Task: estimate the LDA on r2SCAN+rVV10 geometries result for the short-circuited VN/o-ZrO2/VN heterostructure (polar Pca2_1 phase, V-terminated electrodes, all layers (111)-oriented) (6 cation planes thick, rock-salt VN strained to fit the film, abrupt single-domain model, polarization counted from cubic fluorite) (remark: the same calculation in r2SCAN+rVV10 missed its lab check; the electrode is strained by up to 6.5%; an electrode reconstructed; includes any change in the interface's bonding).
Answer: change in the electron barrier on polarization switching (pointing away from the electrode minus toward it) -0.25 eV

Task: estimate the PBEsol with a finer k-mesh on r2SCAN+rVV10 geometries result for a short-circuited W(110)/Hf0.5Zr0.5O2(001)/W(110) capacitor with a polar Pca2_1 film (8 cation planes thick, ordered alloy, bcc W strained to fit the film, abrupt single-domain model, polarization counted from cubic fluorite, with 1/2 O added for each outermost cation at its top interface, at the top electrode) (remark: the same calculation in r2SCAN+rVV10 missed its lab check; includes any change in the interface's bonding).
Answer: change in the electron barrier on polarization switching (pointing away from the electrode minus toward it) 0.23 eV

Task: estimate the TASK on r2SCAN+rVV10 geometries result for a P4mm KNbO3(001) slab between two MoO2-terminated SrMoO3(001) electrodes held at the same potential (17 cation planes thick, ending in KO, cubic perovskite SrMoO3 strained to fit the film, abrupt single-domain model) (remark: the same calculation in r2SCAN+rVV10 missed its lab check; sensitive to the k-mesh; carriers spilled into the film in r2SCAN+rVV10, so barriers and fields reflect a pinned band edge, not the interface; includes any change in the interface's bonding).
Answer: change in the electron barrier on polarization switching (pointing away from the electrode minus toward it) 0.56 eV

Q: What does r2SCAN+rVV10 give for a parallel-plate capacitor of wurtzite-type AlN(0001) with both Cr(110) plates grounded (8 cation planes thick, bcc Cr strained to fit the film, abrupt single-domain model) (remark: this method missed its lab check; includes any change in the interface's bonding)?
A: The change in the electron barrier on polarization switching (pointing away from the electrode minus toward it) is -0.83 eV, the change in the electron barrier on polarization switching (pointing away from the electrode minus toward it, scaled to a thick film) is -0.80 eV and the effective screening length is -0.026 Å.

Task: estimate the r2SCAN+rVV10 result for a polar o-phase (Pca21) HfO2(001) capacitor with VO2-terminated SrVO3(001) top and bottom electrodes shorted together (8 cation planes thick, cubic perovskite SrVO3 strained to fit the film, abrupt single-domain model, polarization counted from cubic fluorite) (remark: this method missed its lab check; the electrode is strained by up to 7.2%; an electrode reconstructed; sensitive to spin; includes any change in the interface's bonding).
Answer: change in the electron barrier on polarization switching (pointing away from the electrode minus toward it) -0.60 eV, change in the electron barrier on polarization switching (pointing away from the electrode minus toward it, scaled to a thick film) -0.52 eV and effective screening length -0.042 Å

Task: estimate the PBEsol on r2SCAN+rVV10 geometries result for a polar tetragonal (P4mm) BaTiO3(001) slab between the (001) faces of two short-circuited palladium electrodes (17 cation planes thick, ending in BaO, fcc Pd strained to fit the film, abrupt single-domain model) (remark: the same calculation in r2SCAN+rVV10 missed its lab check; includes any change in the interface's bonding).
Answer: change in the electron barrier on polarization switching (pointing away from the electrode minus toward it) 0.26 eV

Q: What does r2SCAN+rVV10 give for a polar tetragonal (P4mm) PbZr0.5Ti0.5O3(001) slab between the (001) faces of two short-circuited copper electrodes (17 cation planes thick, ending in PbO, ordered alloy, fcc Cu strained to fit the film, single domain) (remark: this method missed its lab check; an interface reacted; includes any change in the interface's bonding)?
A: The change in the electron barrier on polarization switching (pointing away from the electrode minus toward it) is 0.06 eV, the change in the electron barrier on polarization switching (pointing away from the electrode minus toward it, scaled to a thick film) is 0.06 eV and the effective screening length is 0.003 Å.

Task: estimate the PBEsol on r2SCAN+rVV10 geometries result for a parallel-plate capacitor of wurtzite-type Al0.67Sc0.33N(0001) with both Pt(111) plates grounded (8 cation planes thick, ordered alloy with zigzag chains of the rarer cation, fcc Pt strained to fit the film, abrupt single-domain model, with 1/3 N added for each outermost cation at its top interface, at the top electrode) (remark: the same calculation in r2SCAN+rVV10 missed its lab check; includes any change in the interface's bonding).
Answer: change in the electron barrier on polarization switching (pointing away from the electrode minus toward it) 0.05 eV

Q: What does PBEsol with a finer k-mesh on r2SCAN+rVV10 geometries give for the NbN/Al0.67Sc0.33N/NbN stack in short circuit ((0001)-oriented wurtzite film, N-terminated (111) electrodes) (8 cation planes thick, ordered alloy with zigzag chains of the rarer cation, rock-salt NbN strained to fit the film, abrupt single-domain model) (remark: the same calculation in r2SCAN+rVV10 missed its lab check; the electrode is strained by up to 5.0%; an electrode reconstructed; includes any change in the interface's bonding)?
A: The change in the electron barrier on polarization switching (pointing away from the electrode minus toward it) is 0.11 eV.

Q: What does TASK on r2SCAN+rVV10 geometries give for a short-circuited TiN(111)/Hf0.5Zr0.5O2(001)/TiN(111) capacitor with a polar Pca2_1 film and Ti-terminated electrodes (10 cation planes thick, ordered alloy, rock-salt TiN strained to fit the film, abrupt single-domain model, polarization counted from cubic fluorite) (remark: the same calculation in r2SCAN+rVV10 missed its lab check; includes any change in the interface's bonding)?
A: The change in the electron barrier on polarization switching (pointing away from the electrode minus toward it) is 0.49 eV.

Task: estimate the PBEsol on r2SCAN+rVV10 geometries result for a polar tetragonal (P4mm) BaTiO3(001) slab between the (001) faces of two short-circuited vanadium electrodes (17 cation planes thick, ending in TiO2, bcc V strained to fit the film, abrupt single-domain model) (remark: the same calculation in r2SCAN+rVV10 missed its lab check; the electrode is strained by up to 5.9%; carriers spilled into the film in r2SCAN+rVV10, so barriers and fields reflect a pinned band edge, not the interface; includes any change in the interface's bonding).
Answer: change in the electron barrier on polarization switching (pointing away from the electrode minus toward it) 0.21 eV

Task: estimate the r2SCAN+rVV10 result for a polar tetragonal (P4mm) PbTiO3(001) slab between the (001) faces of two short-circuited platinum electrodes (17 cation planes thick, ending in TiO2, fcc Pt strained to fit the film, abrupt single-domain model, with Hf in place of all the outermost cations at its top interface, at the top electrode) (remark: this method missed its lab check; includes any change in the interface's bonding).
Answer: change in the electron barrier on polarization switching (pointing away from the electrode minus toward it) -1.14 eV, change in the electron barrier on polarization switching (pointing away from the electrode minus toward it, scaled to a thick film) -1.09 eV and effective screening length -0.052 Å

Task: estimate the PBEsol with a finer k-mesh on r2SCAN+rVV10 geometries result for a short-circuited Mo(110)/Hf0.5Zr0.5O2(001)/Mo(110) capacitor with a polar Pca2_1 film (8 cation planes thick, ordered alloy, bcc Mo strained to fit the film, abrupt single-domain model, polarization counted from cubic fluorite, with Nb in place of all the outermost cations and 1/2 O added for each outermost cation at its top interface, at the top electrode) (remark: the same calculation in r2SCAN+rVV10 missed its lab check; includes any change in the interface's bonding).
Answer: change in the electron barrier on polarization switching (pointing away from the electrode minus toward it) 0.40 eV

Q: What does TASK on r2SCAN+rVV10 geometries give for a P4mm BaTiO3(001) slab between two SrO-terminated SrRuO3(001) electrodes held at the same potential (17 cation planes thick, ending in TiO2, cubic perovskite SrRuO3 strained to fit the film, abrupt single-domain model, with Hf in place of all the outermost cations at its top interface, at the top electrode) (remark: the same calculation in r2SCAN+rVV10 missed its lab check; includes any change in the interface's bonding)?
A: The change in the electron barrier on polarization switching (pointing away from the electrode minus toward it) is 0.70 eV.

Task: estimate the PBEsol on r2SCAN+rVV10 geometries result for a shorted capacitor of wurtzite Al0.67Sc0.33N (0001) on Pt(111) and under Ti-ended TiN(111) (8 cation planes thick, ordered alloy with zigzag chains of the rarer cation, fcc Pt and rock-salt TiN strained to fit the film, abrupt single-domain model, at the top electrode) (remark: the same calculation in r2SCAN+rVV10 missed its lab check; the top electrode is strained by up to 5.6%; includes any change in the interface's bonding).
Answer: change in the electron barrier on polarization switching (pointing away from the electrode minus toward it) -0.90 eV

Task: estimate the PBEsol on r2SCAN+rVV10 geometries result for a shorted capacitor of wurtzite Al0.75Y0.25N (0001) between Si-ended CoSi2(111) electrodes (8 cation planes thick, ordered alloy with zigzag chains of the rarer cation, fluorite-type CoSi2 strained to fit the film, abrupt single-domain model) (remark: the same calculation in r2SCAN+rVV10 missed its lab check; an electrode reconstructed; includes any change in the interface's bonding).
Answer: change in the electron barrier on polarization switching (pointing away from the electrode minus toward it) -0.50 eV